Calculated properties

Q: What does HSE06 hybrid DFT give for the (B<sub>Si</sub>–Al<sub>Si</sub>) defect complex in diamond cubic Si (Fd-3m) (charge -1, spin 1/2, about C3v symmetry, nucleus: Si with 4 Si at 2.36 to 2.37 Å, 6.44 Å from the atom with the most spin, mean of 3 alike) (remark: probably depends on the cell's size; the isotropic part lacks core polarization)?
A: The isotropic ²⁹Si hyperfine coupling a is -2.46 MHz and the axial ²⁹Si hyperfine coupling b (A∥ = a + 2b) is -1.81 MHz.

Task: estimate the PBEsol on HSE06 geometries result for a Ni<sub>Si</sub> center in 4H-SiC (4H polytype, charge 0, spin 1, on the hexagonal site of Si, about Cs symmetry, nucleus: Si with 4 C at 1.87 to 1.89 Å, 3.11 Å from the atom with the most spin, mean of 2 alike) (remark: the isotropic part lacks core polarization).
Answer: isotropic ²⁹Si hyperfine coupling a -7.95 MHz and axial ²⁹Si hyperfine coupling b (A∥ = a + 2b) -0.84 MHz